1. wurtzite SiGe(11-20) surface, hydrogen-terminated film, 7.9 Å thick: DFT (LDA) (remark: doubtful: it includes the strain energy of another functional's geometry) surface formation energy with respect to the bulk and H2 molecules 0.117 J/m^2
2. Si(001) surface, hydrogen-terminated film, 12.3 Å thick: PET-OMat-S (machine-learned potential) surface formation energy with respect to the bulk and H2 molecules 0.384 J/m^2
3. Ge-IV(110) surface, hydrogen-terminated film, 10.0 Å thick: DFT-PBE surface formation energy with respect to the bulk and H2 molecules 0.411 J/m^2
4. 3C-SiC [F-43m], (110) surface, 18.6 Å film, hydrogen-capped: MACE-MPA-0 (machine-learned potential) surface formation energy with respect to the bulk and H2 molecules -0.394 J/m^2